First-principles data

Calculations on rubidium nickel telluride (Rb2Ni3Te4) (space group Fmmm, orthorhombic) with DFT-HSE06 yield a calculated lowest direct bandgap of 1.52 eV.
Calculations on Ni6Al7 intermetallic (space group R-3m, rhombohedral) with DFT-r2SCAN yield a formation energy per atom of -0.65 eV atom⁻¹.
With DFT-PBE, we obtain for CsScSe2 (space group R-3m) a volume per atom of 29.7 Å^3/atom.
With r2SCAN+U, we obtain for cobalt niobium oxide (CoNbO4) (space group P-421m, tetragonal) a magnetization M of 0.00 μB per atom.
Calculations on potassium lithium telluride (KLiTe) (space group P63/mmc, hexagonal) with DD-RSH-CAM with spin-orbit coupling yield a calculated E_g^dir − E_g (DD-RSH-CAM) of 0.00 eV.
Calculations on cesium lithium niobium sulfide (Cs2LiNbS4) (space group Fddd, orthorhombic) with r2SCAN+rVV10 yield a formation energy per atom of -1.48 eV atom⁻¹.
Calculations on BeCO3 (space group P212121, orthorhombic) with DFT-r2SCAN yield a formation energy per atom of -2.03 eV atom⁻¹. Experiment gives BeCO3 (phase not stated) a formation enthalpy of -2.1248 eV/atom (298.15 K).
Calculations on TiTeBr (space group Pm, monoclinic) with DFT-r2SCAN yield a formation energy per atom of -1.07 eV atom⁻¹.
Calculations on Ti3VC3N (space group Pm-3m) with DFT-r2SCAN yield a modulus of elasticity in shear of 214 GPa and a Young's modulus of elasticity of 514 GPa.
Calculations on barium bismuth oxide (BaBi2O6) (space group P-31m, trigonal) with DFT-HSE06 yield a calculated lowest direct bandgap of 2.89 eV. In experiments on it, the band gap is 1.93 eV (PbSb2O6 type).
With r2SCAN+rVV10, we obtain for Na4SiSe4 (space group P42/nmc, tetragonal) a formation energy per atom of -1.08 eV atom⁻¹.
Calculations on sodium copper iron sulfide (NaCuFe2S4) (space group I-4, tetragonal) with DFT-r2SCAN yield a formation energy per atom of -0.68 eV atom⁻¹.
With r2SCAN+U, we obtain for rubidium nickel fluoride (RbNiF4) (space group P-62m, hexagonal) a largest local moment of 0.92 μ_B, a μ_0M of 0.00 T and an energy of the lowest non-ferromagnetic order relative to the ferromagnetic state of -60 meV per magnetic atom.
Calculations on NaTlTeCl6 (space group P312) with r2SCAN+rVV10 yield a volume per atom of 30.6 Å^3/atom.
Calculations on barium indium osmium oxide (Ba2InOsO6) (space group Fm-3m, cubic) with DFT-r2SCAN yield a mass per unit volume of 8.03 g/cm^3, an energy above the lowest-energy combination of other phases of -62 meV per atom and an atomization energy per atom of 5.39 eV atom⁻¹.
With r2SCAN+U+V, we obtain for rubidium manganese fluoride (Rb2MnF5) (space group P4/mmm, tetragonal) (element: Mn) a mean r2SCAN linear-response U of 4.70 eV and a mean linear-response V (metal–ligand, r2SCAN) of 1.43 eV.
Calculations on strontium silver germanide (SrAgGe) (space group P63/mmc, hexagonal) (treated as non-magnetic) with DFT-r2SCAN yield a mass per unit volume of 5.72 g/cm^3, an atomization energy per atom of 3.30 eV atom⁻¹ and a DOS at E_F of 1.13 per eV per atom.
Calculations on tetragonal CsAgCl2 with DFT-r2SCAN yield a magnetization M of 0.00 μB per atom.
With r2SCAN+U+rVV10, we obtain for chromium tantalum oxide (Cr2TaO6) (space group P21, monoclinic) a mass per unit volume of 6.81 g/cm^3 and an energy above the lowest-energy combination of other phases of 5 meV per atom.
With DFT-r2SCAN, we obtain for tungsten nickel carbide (W2NiC2) (space group I4/mmm, tetragonal) a mass per unit volume of 13.77 g/cm^3, an energy above the lowest-energy combination of other phases of 298 meV per atom, an atomization energy per atom of 7.01 eV atom⁻¹ and a DOS at E_F of 0.52 per eV per atom.
With r2SCAN+rVV10, we obtain for potassium lithium iron phosphide (K2LiFe3P4) (space group Ibam, orthorhombic) a volume per atom of 19.8 Å^3/atom.
With DFT-HSE06, we obtain for NaBaBi intermetallic (space group P-62m, hexagonal) a calculated lowest direct bandgap of 0.84 eV and a calculated band gap with SOC of 0.39 eV.
Calculations on Mn3Al2Ge3O12 (space group Ia-3d) with r2SCAN+U yield a formation energy per atom of -2.36 eV atom⁻¹.
Calculations on CsTl2I5 (space group R3) with r2SCAN+rVV10 yield a mass per unit volume of 5.08 g/cm^3 and an atomization energy per atom of 2.33 eV atom⁻¹.